First-principles data

Q: What does rVV10 give for ordered ZrBr₂.₅Cl₁.₅ in P1, No. 1 (remark: doubtful: it includes the strain energy of another functional's geometry)?
A: The energy of mixing from ZrCl4 and ZrBr4 in the P2/c structure is 2.484 meV/atom.